Compound & Space group & experimental value & Method & Result \\
\hline
tetragonal Li₅V₂Fe₄C₂F₅ & P4/nmm & - & a learned potential, quasi-harmonic to first order, on a structure that the potential relaxed and DFT didn't & orientationally averaged coefficient of linear thermal expansion α at 300 K from a machine-learned interatomic potential 18.3 ppm/°C; mean Grüneisen constant at 300 K using a machine-learned force field 1.77; thermal pressure coefficient at 300 K from a machine-learning potential 6.46 MPa/K; axial thermal expansivity along a at T = 300 K using a machine-learned force field 16.1 ppm/°C; b-axis CTE at 300 K (ML potential) 16.1 ppm/°C; axial thermal expansivity (1/c)(dc/dT) at 300 K from an ML potential 22.8 ppm/°C \\
PmPd7As2 & Fm-3m & - & a learned potential, quasi-harmonic to first order, on a structure that the potential relaxed and DFT didn't & orientationally averaged coefficient of linear thermal expansion α at 300 K from a machine-learned interatomic potential 14.9 ppm/°C; mean linear thermal expansion coefficient from 300 to 1000 K predicted by a machine-learning potential 15.2 ppm/°C; mean Grüneisen constant at 300 K using a machine-learned force field 2.78; thermal pressure coefficient at 300 K from a machine-learning potential 6.83 MPa/K; axial thermal expansivity along a at T = 300 K using a machine-learned force field 14.9 ppm/°C; b-axis CTE at 300 K (ML potential) 14.9 ppm/°C \\
CuZn10Mn13Te24 & C222 & - & a learned potential, quasi-harmonic to first order, on a structure that the potential relaxed and DFT didn't & orientationally averaged coefficient of linear thermal expansion α at 300 K from a machine-learned interatomic potential 5.6 ppm/°C; mean linear thermal expansion coefficient from 300 to 1000 K predicted by a machine-learning potential 6.0 ppm/°C; mean Grüneisen constant at 300 K using a machine-learned force field 0.58; thermal pressure coefficient at 300 K from a machine-learning potential 0.76 MPa/K; axial thermal expansivity along a at T = 300 K using a machine-learned force field 4.1 ppm/°C; b-axis CTE at 300 K (ML potential) 6.2 ppm/°C \\
cubic Lu₃Au₃Sb₄ & I-43d & - & a learned potential, quasi-harmonic to first order, on a structure that the potential relaxed and DFT didn't & orientationally averaged coefficient of linear thermal expansion α at 300 K from a machine-learned interatomic potential 11.4 ppm/°C; mean linear thermal expansion coefficient from 300 to 1000 K predicted by a machine-learning potential 11.6 ppm/°C; mean Grüneisen constant at 300 K using a machine-learned force field 1.92; thermal pressure coefficient at 300 K from a machine-learning potential 3.39 MPa/K; axial thermal expansivity along a at T = 300 K using a machine-learned force field 11.4 ppm/°C; b-axis CTE at 300 K (ML potential) 11.4 ppm/°C \\
orthorhombic OsSb₂ & Pnnm & - & a learned potential, quasi-harmonic to first order, on a structure that the potential relaxed and DFT didn't & orientationally averaged coefficient of linear thermal expansion α at 300 K from a machine-learned interatomic potential 6.2 ppm/°C; mean linear thermal expansion coefficient from 300 to 1000 K predicted by a machine-learning potential 6.4 ppm/°C; mean Grüneisen constant at 300 K using a machine-learned force field 1.42; thermal pressure coefficient at 300 K from a machine-learning potential 2.63 MPa/K; axial thermal expansivity along a at T = 300 K using a machine-learned force field 6.6 ppm/°C; b-axis CTE at 300 K (ML potential) 6.1 ppm/°C \\
Sc2InS4 & C2/m & - & a learned potential, quasi-harmonic to first order, on a structure that the potential relaxed and DFT didn't & orientationally averaged coefficient of linear thermal expansion α at 300 K from a machine-learned interatomic potential 5.6 ppm/°C; mean linear thermal expansion coefficient from 300 to 1000 K predicted by a machine-learning potential 6.2 ppm/°C; mean Grüneisen constant at 300 K using a machine-learned force field 0.36; thermal pressure coefficient at 300 K from a machine-learning potential 0.60 MPa/K \\
BaLa2ZnO5 & I4/mcm & - & a learned potential, quasi-harmonic to first order, on a structure that the potential relaxed and DFT didn't & orientationally averaged coefficient of linear thermal expansion α at 300 K from a machine-learned interatomic potential 12.3 ppm/°C; mean linear thermal expansion coefficient from 300 to 1000 K predicted by a machine-learning potential 13.2 ppm/°C; mean Grüneisen constant at 300 K using a machine-learned force field 1.87; thermal pressure coefficient at 300 K from a machine-learning potential 4.39 MPa/K; axial thermal expansivity along a at T = 300 K using a machine-learned force field 14.7 ppm/°C; b-axis CTE at 300 K (ML potential) 14.7 ppm/°C \\
monoclinic TaON & P2₁/c & - & a learned potential, quasi-harmonic to first order, on a structure that the potential relaxed and DFT didn't & orientationally averaged coefficient of linear thermal expansion α at 300 K from a machine-learned interatomic potential 4.0 ppm/°C; mean linear thermal expansion coefficient from 300 to 1000 K predicted by a machine-learning potential 5.1 ppm/°C; mean Grüneisen constant at 300 K using a machine-learned force field 1.26; thermal pressure coefficient at 300 K from a machine-learning potential 3.45 MPa/K \\
rhombohedral Ti₂OH & R-3m & - & a learned potential, quasi-harmonic to first order, on a structure that the potential relaxed and DFT didn't & orientationally averaged coefficient of linear thermal expansion α at 300 K from a machine-learned interatomic potential 8.9 ppm/°C; mean linear thermal expansion coefficient from 300 to 1000 K predicted by a machine-learning potential 11.9 ppm/°C; mean Grüneisen constant at 300 K using a machine-learned force field 1.68; thermal pressure coefficient at 300 K from a machine-learning potential 5.04 MPa/K; axial thermal expansivity along a at T = 300 K using a machine-learned force field 11.3 ppm/°C; b-axis CTE at 300 K (ML potential) 11.3 ppm/°C \\
tetragonal Li₃MgNiO₂F₃ & I4mm & - & a learned potential, quasi-harmonic to first order, on a structure that the potential relaxed and DFT didn't & orientationally averaged coefficient of linear thermal expansion α at 300 K from a machine-learned interatomic potential 19.6 ppm/°C; mean Grüneisen constant at 300 K using a machine-learned force field 1.68; thermal pressure coefficient at 300 K from a machine-learning potential 6.44 MPa/K; axial thermal expansivity along a at T = 300 K using a machine-learned force field 18.4 ppm/°C; b-axis CTE at 300 K (ML potential) 18.4 ppm/°C; axial thermal expansivity (1/c)(dc/dT) at 300 K from an ML potential 22.0 ppm/°C \\
tetragonal YCoC & P4₂/mmc & - & a learned potential, quasi-harmonic to first order, on a structure that the potential relaxed and DFT didn't & orientationally averaged coefficient of linear thermal expansion α at 300 K from a machine-learned interatomic potential 5.0 ppm/°C; mean linear thermal expansion coefficient from 300 to 1000 K predicted by a machine-learning potential 6.0 ppm/°C; mean Grüneisen constant at 300 K using a machine-learned force field 0.94; thermal pressure coefficient at 300 K from a machine-learning potential 2.06 MPa/K; axial thermal expansivity along a at T = 300 K using a machine-learned force field 2.1 ppm/°C; b-axis CTE at 300 K (ML potential) 2.1 ppm/°C \\
Mg3NbNi8Ga4 & Pm-3m & - & a learned potential, quasi-harmonic to first order, on a structure that the potential relaxed and DFT didn't & orientationally averaged coefficient of linear thermal expansion α at 300 K from a machine-learned interatomic potential 14.7 ppm/°C; mean linear thermal expansion coefficient from 300 to 1000 K predicted by a machine-learning potential 15.4 ppm/°C; mean Grüneisen constant at 300 K using a machine-learned force field 1.98; thermal pressure coefficient at 300 K from a machine-learning potential 5.93 MPa/K; axial thermal expansivity along a at T = 300 K using a machine-learned force field 14.7 ppm/°C; b-axis CTE at 300 K (ML potential) 14.7 ppm/°C \\
orthorhombic Si₅As₂ & Cmcm & - & a learned potential, quasi-harmonic to first order, on a structure that the potential relaxed and DFT didn't & orientationally averaged coefficient of linear thermal expansion α at 300 K from a machine-learned interatomic potential 3.3 ppm/°C; mean linear thermal expansion coefficient from 300 to 1000 K predicted by a machine-learning potential 4.1 ppm/°C; mean Grüneisen constant at 300 K using a machine-learned force field 0.33; thermal pressure coefficient at 300 K from a machine-learning potential 0.54 MPa/K; axial thermal expansivity along a at T = 300 K using a machine-learned force field 2.5 ppm/°C; b-axis CTE at 300 K (ML potential) 3.8 ppm/°C \\
orthorhombic SrHfO₃ & Pnma & linear thermal expansion coefficient 11.3 10⁻⁶/K (perovskite, polycrystal, 300 to 1200 K), linear thermal expansion coefficient 11.3 10⁻⁶/K (orthorhombic perovskite, ceramic, 300 to 1100 K, average linear, high-temperature X-ray diffraction) & a learned potential, quasi-harmonic to first order, on a structure that the potential relaxed and DFT didn't & orientationally averaged coefficient of linear thermal expansion α at 300 K from a machine-learned interatomic potential 7.4 ppm/°C; mean linear thermal expansion coefficient from 300 to 1000 K predicted by a machine-learning potential 8.4 ppm/°C; mean Grüneisen constant at 300 K using a machine-learned force field 1.49; thermal pressure coefficient at 300 K from a machine-learning potential 3.71 MPa/K; axial thermal expansivity along a at T = 300 K using a machine-learned force field 1.7 ppm/°C; b-axis CTE at 300 K (ML potential) 9.4 ppm/°C \\